First-principles data

CrIr3 in P63/mmc, (0001) surface, 6.4 Å film by DFT-PBEsol -> calculated band gap Eg 0.00 eV
ZrFe₂OsB₂ in Cmmm by DFT-HSE06 -> calculated band gap Eg 0.00 eV